First-principles data

[LAK with a full core hole on r2SCAN geometries] amorphous InGaZnO4 (cooled at 3 K/ps), O atom (neighbours Ga at 1.88 Å (which has 4 O), Zn at 2.00 Å (3 O), Zn at 2.10 Å (4 O), In at 2.18 Å (5 O); 2.97 Å from the defect) at an O vacancy (charge +2; the missing O was bonded to 1 In, 1 Ga and 2 Zn; nearest metals Zn at 2.2 Å, In at 2.5 Å, Ga at 2.7 Å, Zn at 3.0 Å and In at 3.5 Å), 1 eV broadening, energy scale calibrated to ZnO's measured peak (remark: such values missed their lab check; a learned potential made the glass; includes a lasting rearrangement of the glass): peak energy of the O K-edge absorption (5th of 5 peaks) = 545.5 eV